Simulation summary

crystal; symmetry; functional; calculated band gap [eV]
CaAgI5Br; P1; HSE12s; 0.00